DFT results

Within LAK on r2SCAN geometries, an O atom (bonded to 1 Ga and 2 Zn at 1.82 to 1.94 Å) in a-GaZnO (Ga:Zn = 1:1) (defect-free, melt-quenched sample 3) (remark: such values missed their lab check; a learned potential made the glass) is found to have a quadrupole coupling C_Q of ¹⁷O of 4.19 MHz. An O atom (bonded to 4 In at 2.11 to 2.32 Å) in amorphous In-Ga-Zn oxide (In:Ga:Zn = 2:3:1) (defect-free, quenched sample 5) was studied in r2SCAN with semicore states (remark: such values missed their lab check; a learned potential made the glass), where its quadrupole coupling C_Q of ¹⁷O equals 4.42 MHz.